Simulation summary

underdense amorphous InGaZnO4 of density 5.24 g/cm³, H atom (neighbours Zn at 1.76 Å (which has 4 O); nearest O at 2.49 and 2.56 Å) with the most spin in its sphere at interstitial H (charge 0; as H on metal; nearest metals Zn at 1.8 Å, In at 2.7 Å, In at 3.0 Å, Zn at 3.4 Å and Zn at 3.5 Å) by r2SCAN (remark: a learned potential made the glass; this form is never the stable one in HSE06) -> N_s↑ − N_s↓ in the atom's PAW sphere 0.282 electrons